Hf3Al2(100) (space group P42/mnm), 7.5 Å thin film / r2SCAN / avg. NN distance r_NN 2.764 Å / slab thickness between the outermost nuclei 6.486 Å / minimum interatomic distance 2.641 Å
LuSc3H4O4Se4 (space group Cm) / B3PW91 (remark: doubtful: it includes the strain energy of another functional's geometry) / formation energy referenced to the P21/m phases of LuHOSe and ScHOSe 4.150 meV per atom